Calculations on Sc5AlB2N8 in P3m1 (3 GPa) with MS-PBEl yield a calculated VBM–CBM gap of 2.1 eV.
Calculations on C10H6Cl2N2O4 in P-1 with mBEEF yield a calculated VBM–CBM gap of 1.6 eV.